{"compound": "L12 AlCu3", "space_group": "Pm-3m", "method": "DFT-PBE", "mean density of states in a window of roughly ±0.4 eV centred on E_F [states/eV per atom]": 0.310}
{"compound": "As2CaCo2", "space_group": "I4/mmm", "system": "Cu(Co), x_Cu = 10%", "method": "DFT-PBEsol", "mean density of states in a window of roughly ±0.4 eV centred on E_F [states/eV per atom]": 0.662, "DOS spin polarization near E_F [%]": -0.82, "total spin magnetic moment of the cell [μ_B]": 5.36, "highest spin magnetic moment among all atomic sites [μ_B]": 0.610}
{"compound": "CGe2Si6Sn3", "space_group": "Cm", "method": "DFT-PBEsol", "mean density of states in a window of roughly ±0.4 eV centred on E_F [states/eV per atom]": 0.345}
{"compound": "Ga", "space_group": "Cmce", "system": "Mg substituting for Ga, 1 in 32", "method": "WC", "mean density of states in a window of roughly ±0.4 eV centred on E_F [states/eV per atom]": 0.257}
{"compound": "AlHfPd", "space_group": "F-43m", "method": "DFT-PBE", "remark": "doubtful", "mean density of states in a window of roughly ±0.4 eV centred on E_F [states/eV per atom]": 1.119}
{"compound": "MoS4V", "space_group": "P-6m2", "system": "Mo(V)^×, supercell size: 24 atoms", "method": "DFT (LDA)", "mean density of states in a window of roughly ±0.4 eV centred on E_F [states/eV per atom]": 0.326, "DOS spin polarization near E_F [%]": -3.03, "total spin magnetic moment of the cell [μ_B]": 0.365, "highest spin magnetic moment among all atomic sites [μ_B]": 0.133}
{"compound": "ordered IrIn1.25Ga0.75", "space_group": "P-43m", "system": "Ge(Ga), 1/6 substitution", "method": "DFT-PBEsol", "mean density of states in a window of roughly ±0.4 eV centred on E_F [states/eV per atom]": 0.459}
{"compound": "Si7Sn5", "space_group": "Cm", "system": "As(Si) (site 2 of 7), x_As = 14.3%", "method": "DFT-PBEsol", "mean density of states in a window of roughly ±0.4 eV centred on E_F [states/eV per atom]": 0.252}
{"compound": "ordered InAs0.2Sb0.8", "space_group": "R3m", "method": "AM05", "mean density of states in a window of roughly ±0.4 eV centred on E_F [states/eV per atom]": 0.047}
{"compound": "AlCHfNb", "space_group": "P-3m1", "system": "V(C)^× (next to 6 Nb), supercell size: 32 atoms", "method": "DFT-PBE", "mean density of states in a window of roughly ±0.4 eV centred on E_F [states/eV per atom]": 0.502}
{"compound": "Co3Ge2SiTi3", "space_group": "P3", "method": "DFT-PBEsol", "mean density of states in a window of roughly ±0.4 eV centred on E_F [states/eV per atom]": 0.763}
{"compound": "PtSSe", "space_group": "C2/m", "method": "PBE+D3(BJ)", "mean density of states in a window of roughly ±0.4 eV centred on E_F [states/eV per atom]": 0.191}